r2SCAN predicts that Si at the N position (next to 2 Ga and 2 In) in AsGaIn2N2 [C2] (1 in 10) (remark: doubtful: it includes the strain energy of another functional's geometry) has a substitution energy of 0.6 eV.
PET-MAD-S 1.6 (machine-learned potential) gives the (010) surface of InSb [Pmmn] (9.1 Å film) (remark: doubtful) a surface energy of 0.4 J/m2.